Simulation summary

formula  system  theory  remark  result
gaseous LaEt2(NH2)  name: amidodiethyllanthanum  ωB97M-V without VV10//ωB97X-D3(BJ)  -  magnitude of the dipole moment 1.52 D
amorphous HfO2 surface with OH at an areal density of 6.7 nm⁻²  surface Hf atom (bonded to 6 O, and to O of the adsorbate; 3.0 Å below the adsorbate-free surface's top heavy atom) beside the adsorbed product of the step O-AlMe2* + H2O → O-AlMe(OH)* + CH4 (earlier: AlMe3 monomer binds at O-H and loses Me as CH4), adsorbate coverage of 0.84 per nm²  r²SCAN+rVV10  one small patch, and a learned potential made the glass; the product may have lower forms  minimum bond distance r_min(Hf–O) 2.05 Å; Hf-O bond length (max) 2.24 Å; Hf–O bond length to the adsorbate 2.36 Å